Simulation summary

r2SCAN predicts that NbAgCo$_{4}$ [F$\bar{4}$3m] (on the lattice of NbAgCu4) has a net magnetic moment of 1.0 μB/atom.
r2SCAN predicts that NiMn [R$\bar{3}$m] has a net magnetic moment of 2.1 μB/atom.
HISS predicts that InScTi$_{2}$Ag$_{2}$ [I4mm] has a net magnetic moment of 0.7 μB/atom.
LDA predicts that Cu$_{2}$CrBr$_{6}$ [R$\bar{3}$] has a net magnetic moment of 0.2 μB/atom.